First-principles data

## LaCuOS (space group P4/nmm)
AM05 results
reciprocal of the direction-averaged inverse hole effective mass: 0.766 m0

## tetragonal BaCaHf2O6 (space group No. 123)
PBEsol results
remark: doubtful
reciprocal of the direction-averaged inverse hole effective mass: 1.201 m0

## Sn2SSe3 (space group C2/m), -1% biaxial strain in the (100) plane
PBE+D3(BJ) results
remark: doubtful
reciprocal of the direction-averaged inverse hole effective mass: 0.462 m0

## monoclinic Mg3Zn5Te8 (space group No. 6)
PBE results
reciprocal of the direction-averaged inverse hole effective mass: 0.290 m0